Simulation summary

| Crystal | Space group | System | Method | Remark | Result |
|---|---|---|---|---|---|
| anatase TiO2 | I41/amd | Ni on Ti's site, charge -2, spin 1, about D2d symmetry, nucleus: Ni with 6 O at 2.01 to 2.09 Å, part of the defect and with the most spin | DD-PBE0 on HSE06 geometries | not checked against measurements | C_Q(⁶¹Ni) 4.16 MHz |
| diamond cubic Si | Fd-3m | S on Si's site next to interstitial Ni, charge +1, spin 1/2, about C1 symmetry, nucleus: Ni with 1 S at 2.22 Å and 5 Si at 2.28 to 2.57 Å, part of the defect and with the most spin | PBEsol on HSE06 geometries | not checked against measurements | C_Q(⁶¹Ni) -8.17 MHz |
| alpha-Al2O3 | R-3c | interstitial Ni, charge +3, spin 1/2, about Ci symmetry, nucleus: Ni with 6 O at 1.85 to 1.98 Å and 2 Al at 2.27 to 2.28 Å, part of the defect and with the most spin | DD-PBE0 on HSE06 geometries | not checked against measurements | C_Q(⁶¹Ni) -50.6 MHz |
| hexagonal La2O3 | P-3m1 | Ni on La's site, charge -2, spin 1/2, about C1 symmetry, nucleus: Ni with 3 O at 1.94 to 2.10 Å and 2 La at 3.00 to 3.02 Å, part of the defect and with the most spin | PBEsol on HSE06 geometries | not checked against measurements | C_Q(⁶¹Ni) 41.9 MHz |
| hafnon (HfSiO₄) | - | Hf-site Ni, charge 0, spin 1, about C1 symmetry, nucleus: Ni with 6 O at 2.02 to 2.21 Å, part of the defect and with the most spin | HSE06 hybrid DFT | not checked against measurements | C_Q(⁶¹Ni) 8.66 MHz; η_EFG 0.85 |